Calculated properties

[MACE-MPA-0 (machine-learned potential)] CoPt2NiSi4 [Pm]: formation energy from the elements = -0.62 eV atom⁻¹
[DFT-LDA] Mo6AgS8 [R-3]: formation energy from the elements = -0.88 eV atom⁻¹
[GGA-PBE] Al3InN4 [Amm2], ordered Ima2 structure: formation energy from the elements = -0.94 eV atom⁻¹
[MACE-MPA-0 (machine-learned potential)] Cr3AlN [Pm-3m]: formation energy from the elements = -0.28 eV atom⁻¹
[revTPSS] SnGeSb4Te8 [Cm] (remark: doubtful: it includes the strain energy of another functional's geometry): formation energy from the elements = -0.07 eV atom⁻¹
[optB86b-vdW] BaI2 [R-3m] (remark: doubtful: it includes the strain energy of another functional's geometry): formation energy from the elements = -2.10 eV atom⁻¹ [lab value: BaI2 (PbCl2 type, Pnma): formation enthalpy -144 kcal/mol (298 K)]
[GGA-PBEsol] InSb3S6, nanosheet: formation energy from the elements = -0.33 eV atom⁻¹
[GGA-PBE] Ni3Al [P-3m1]: formation energy from the elements = -0.16 eV atom⁻¹ [lab value: Ni3Al (Cu3Au type, Pm-3m): formation enthalpy -37.6 kcal/mol]
[GGA-PBEsol] In3AsSb2 [I-4m2]: formation energy from the elements = -0.10 eV atom⁻¹
[GGA-PBE] TiC [P3m1]: formation energy from the elements = 0.03 eV atom⁻¹ [lab value: TiC (NaCl type, Fm-3m): formation enthalpy -185 kJ/mol, or -0.959 eV/atom (298 K)]
[DFT-LDA] HfTa2TiO8 [Cmmm] (remark: doubtful: it includes the strain energy of another functional's geometry): formation energy from the elements = -3.27 eV atom⁻¹
[PET-MAD-S 1.6 (machine-learned potential)] In2AlP2As [P3m1]: formation energy from the elements = -0.44 eV atom⁻¹
[GGA-PBE] Ba2MnS3 [P-6]: formation energy from the elements = -1.27 eV atom⁻¹
[SevenNet-0 (machine-learned potential)] Sb2POF [P4/nmm]: formation energy from the elements = -0.94 eV atom⁻¹
[MACE-MPA-0 (machine-learned potential)] FeCo2Ni [Pmm2]: formation energy from the elements = 0.02 eV atom⁻¹
[AM05] In2Ga3AlN6 [P3m1] (remark: doubtful: it includes the strain energy of another functional's geometry): formation energy from the elements = -0.52 eV atom⁻¹